Computed values

* Sr2Al2Si (C2/m): DFT-r2SCAN avg. Bader charge (Sr) 1.30 e, avg. Bader charge (Si) -2.43 e
* ScCu4Si2 (R-3m): DFT-r2SCAN average QTAIM atomic volume of Sc 11.2 Å^3, average QTAIM atomic volume of Cu 12.8 Å^3, average QTAIM atomic volume of Si 17.3 Å^3
* Ni5PdB2 (Immm): DFT-r2SCAN (remark: metallic, and in good metals electrons carry most of the heat) B/G ratio 2.94, longitudinal elastic wave velocity (vl) 6.06 km/s, transverse elastic wave velocity vt 2.93 km/s, Debye velocity 3.29 km/s, Debye temperature 453 K, minimum lattice thermal conductivity 1.4 W/mK
* Y3Sc4 (C2/m): DFT-r2SCAN plasma frequency 2.04 eV, root-mean-square Fermi velocity 2.13 ×10⁵ m/s, figure of merit ρ0λ 27.0 ×10⁻¹⁶ Ω m², plasma frequency along the direction where it is lowest 1.75 eV, largest principal plasma frequency 2.38 eV, figure of merit ρλ along the optimal transport axis 20.1 ×10⁻¹⁶ Ω m²
* Ba4MgAu (P21/m): DFT-r2SCAN formation energy -0.26 eV atom⁻¹
* La3Co4Zn2 (C2/m): DFT-r2SCAN volume 19.9 Å³/atom
* Mg3InGa4 (Pmma): DFT-r2SCAN small-sphere absorption in water over the 400–700 nm range 5.1 μm²/μm³, small-sphere absorption in water over the 700–1350 nm range 1.1 μm²/μm³
* TaVCo2Sn2 (Pm): DFT-r2SCAN hole effective mass mh* at 4° from [100] 1.4 m_0, mh* (∥ b) 1.6 m_0, hole effective mass at 4° from the normal to the ab plane 1.7 m_0